LuNi4Cd (space group F-43m) | r2SCAN meta-GGA | ε_2 at 0.5 eV excluding the intraband (Drude) term: 81 | ε_2 at 0.75 eV excluding the intraband (Drude) term: 72 | ε_2 at 1 eV excluding the intraband (Drude) term: 39 | ε_2 at 1.25 eV excluding the intraband (Drude) term: 42 | ε_2 at 1.5 eV excluding the intraband (Drude) term: 31 | ε_2 at 2 eV excluding the intraband (Drude) term: 16
InPdMg2 (space group P4/mmm, tetragonal) | r2SCAN meta-GGA | ε_2 at 3 eV excluding the intraband (Drude) term: 10 | ε_2 at 5 eV excluding the intraband (Drude) term: 3.0
HfPd6Ge (space group Cmmm) | r2SCAN meta-GGA | ε_2 at 3 eV excluding the intraband (Drude) term: 19 | ε_2 at 5 eV excluding the intraband (Drude) term: 7.6
Ir2RuY3 (space group P-3m1, trigonal) | r2SCAN meta-GGA | ε_2 at 3 eV excluding the intraband (Drude) term: 8.0 | ε_2 at 5 eV excluding the intraband (Drude) term: 12
IrRh2S6 (space group C2/m, monoclinic) | r2SCAN meta-GGA | ε_2 at 0.5 eV excluding the intraband (Drude) term: 3.9 | ε_2 at 0.75 eV excluding the intraband (Drude) term: 14 | ε_2 at 1 eV excluding the intraband (Drude) term: 15 | ε_2 at 1.25 eV excluding the intraband (Drude) term: 12 | ε_2 at 1.5 eV excluding the intraband (Drude) term: 11 | ε_2 at 2 eV excluding the intraband (Drude) term: 13
Sn2PdNiLa (space group P4/nmm, tetragonal) | r2SCAN meta-GGA | ε_2 at 3 eV excluding the intraband (Drude) term: 9.5 | ε_2 at 5 eV excluding the intraband (Drude) term: 7.4
Be2CaGe2 (space group P4/nmm, tetragonal) | r2SCAN meta-GGA | ε_2 at 0.5 eV excluding the intraband (Drude) term: 14 | ε_2 at 0.75 eV excluding the intraband (Drude) term: 14 | ε_2 at 1 eV excluding the intraband (Drude) term: 19 | ε_2 at 1.25 eV excluding the intraband (Drude) term: 11 | ε_2 at 1.5 eV excluding the intraband (Drude) term: 9.1 | ε_2 at 2 eV excluding the intraband (Drude) term: 8.6
Zr4CN3 (space group R-3m, rhombohedral) | r2SCAN meta-GGA | ε_2 at 0.5 eV excluding the intraband (Drude) term: 41 | ε_2 at 0.75 eV excluding the intraband (Drude) term: 28 | ε_2 at 1 eV excluding the intraband (Drude) term: 7.9 | ε_2 at 1.25 eV excluding the intraband (Drude) term: 3.5 | ε_2 at 1.5 eV excluding the intraband (Drude) term: 1.9 | ε_2 at 2 eV excluding the intraband (Drude) term: 1.1